Simulation summary

Calculations on MoCl5 on fluorinated TiO2(101) (anatase) carrying 5.2 terminal F and 5.2 bridging F per square nanometre (associative (non-dissociative) adsorption at 0.86 nm⁻²) with r2SCAN+rVV10 (remark: the gap nearly closes, so it's sensitive to the cell and method) yield a shortest bond from adsorbate Mo to surface F of 2.24 Å and a largest change in Mo-Cl bond length on adsorption of 0.042 Å.